First-principles data

Within a collision-limit estimate on ωB97M-V//PBE0-D3(BJ), the gas-phase reaction SnH3Cl → SnH3 + Cl (remark: not checked against measurements) is found to have a log10 of an upper bound on the high-pressure rate constant in s⁻¹ (200 °C) of -26.3, a log10 of an upper bound on the high-pressure rate constant in s⁻¹ (300 °C) of -18.8 and a log10 of an upper bound on the high-pressure rate constant in s⁻¹ (400 °C) of -13.6.

the gas-phase reaction B(NH2)3 → B(NH2)2 + NH2 was studied in a collision-limit estimate on ωB97M-V//PBE0-D3(BJ) (remark: not checked against measurements), where its log10 of an upper bound on the high-pressure rate constant in s⁻¹ (200 °C) equals -40.4, its log10 of an upper bound on the high-pressure rate constant in s⁻¹ (300 °C) equals -30.2 and its log10 of an upper bound on the high-pressure rate constant in s⁻¹ (400 °C) equals -23.0.

Within a collision-limit estimate on r2SCAN-D4//PBE0-D3(BJ), the gas-phase reaction WCl3(OH)3 → WCl2(OH)3 + Cl (remark: not checked against measurements) is found to have a log10 of an upper bound on the high-pressure rate constant in s⁻¹ (200 °C) of -12.6, a log10 of an upper bound on the high-pressure rate constant in s⁻¹ (300 °C) of -7.4 and a log10 of an upper bound on the high-pressure rate constant in s⁻¹ (400 °C) of -3.8.

Within a collision-limit estimate on ωB97M(2)//PBE0-D3(BJ), the gas-phase reaction SeMe(CF3) → SeMe + CF3 (remark: not checked against measurements) is found to have a log10 of an upper bound on the high-pressure rate constant in s⁻¹ (200 °C) of -11.9, a log10 of an upper bound on the high-pressure rate constant in s⁻¹ (300 °C) of -6.6 and a log10 of an upper bound on the high-pressure rate constant in s⁻¹ (400 °C) of -2.9.

the gas-phase reaction RuF2 → RuF + F was studied in a collision-limit estimate on ωB97M(2)//PBE0-D3(BJ) (remark: not checked against measurements; spin-orbit coupling is treated only roughly), where its log10 of an upper bound on the high-pressure rate constant in s⁻¹ (200 °C) equals -40.3, its log10 of an upper bound on the high-pressure rate constant in s⁻¹ (300 °C) equals -30.4 and its log10 of an upper bound on the high-pressure rate constant in s⁻¹ (400 °C) equals -23.4.

the gas-phase reaction AsCl2(OiPr) → AsCl2 + OiPr was studied in a collision-limit estimate on ωB97M-V//PBE0-D3(BJ) (remark: not checked against measurements), where its log10 of an upper bound on the high-pressure rate constant in s⁻¹ (200 °C) equals -14.8, its log10 of an upper bound on the high-pressure rate constant in s⁻¹ (300 °C) equals -8.8 and its log10 of an upper bound on the high-pressure rate constant in s⁻¹ (400 °C) equals -4.5.

Within a collision-limit estimate on CCSD(T)//PBE0-D3(BJ), the gas-phase reaction GeHMe3 → GeMe3 + H (remark: not checked against measurements) is found to have a log10 of an upper bound on the high-pressure rate constant in s⁻¹ (200 °C) of -23.1, a log10 of an upper bound on the high-pressure rate constant in s⁻¹ (300 °C) of -16.1 and a log10 of an upper bound on the high-pressure rate constant in s⁻¹ (400 °C) of -11.2.

Within a collision-limit estimate on ωB97M-V//PBE0-D3(BJ), the gas-phase reaction NH2F → NHF + H (remark: not checked against measurements) is found to have a log10 of an upper bound on the high-pressure rate constant in s⁻¹ (200 °C) of -24.9, a log10 of an upper bound on the high-pressure rate constant in s⁻¹ (300 °C) of -17.6 and a log10 of an upper bound on the high-pressure rate constant in s⁻¹ (400 °C) of -12.5.

the gas-phase reaction Si(nPr)Cl3 → Si(nPr)Cl2 + Cl was studied in a collision-limit estimate on PBE0-D3(BJ) (remark: not checked against measurements), where its log10 of an upper bound on the high-pressure rate constant in s⁻¹ (200 °C) equals -33.0, its log10 of an upper bound on the high-pressure rate constant in s⁻¹ (300 °C) equals -24.3 and its log10 of an upper bound on the high-pressure rate constant in s⁻¹ (400 °C) equals -18.1.

the gas-phase reaction Sc(MeCp)3 → Sc(MeCp)2 + MeCp was studied in a collision-limit estimate on ωB97M(2)//PBE0-D3(BJ) (remark: not checked against measurements), where its log10 of an upper bound on the high-pressure rate constant in s⁻¹ (200 °C) equals -13.4, its log10 of an upper bound on the high-pressure rate constant in s⁻¹ (300 °C) equals -7.4 and its log10 of an upper bound on the high-pressure rate constant in s⁻¹ (400 °C) equals -3.2.

Within a collision-limit estimate on ωB97M-V//PBE0-D3(BJ), the gas-phase reaction HfCp2(NEtMe)2 → HfCp2(NEtMe) + NEtMe (remark: not checked against measurements) is found to have a log10 of an upper bound on the high-pressure rate constant in s⁻¹ (200 °C) of -13.4, a log10 of an upper bound on the high-pressure rate constant in s⁻¹ (300 °C) of -7.4 and a log10 of an upper bound on the high-pressure rate constant in s⁻¹ (400 °C) of -3.2.

the gas-phase reaction InCl2(OEt) → InCl(OEt) + Cl was studied in a collision-limit estimate on r2SCAN-D4//PBE0-D3(BJ) (remark: not checked against measurements), where its log10 of an upper bound on the high-pressure rate constant in s⁻¹ (200 °C) equals -22.1, its log10 of an upper bound on the high-pressure rate constant in s⁻¹ (300 °C) equals -15.2 and its log10 of an upper bound on the high-pressure rate constant in s⁻¹ (400 °C) equals -10.4.